1. Al_6 cluster on H-terminated 4H-SiC(0001) (one H per top-layer Si atom), most stable three-dimensional or standing geometry: r2SCAN+rVV10 shortest Al-Al distance in the cluster 2.55 angstrom, distance to the nearest surface H atom 2.76 angstrom, Bader charge transfer from the cluster to the support (positive when the cluster loses electrons) 0.10 e, cluster-projected net spin moment, Hirshfeld scheme 0.0 Bohr magnetons, cluster adhesion energy referenced to the unrelaxed gas-phase cluster in its supported shape (positive means bound) 0.53 eV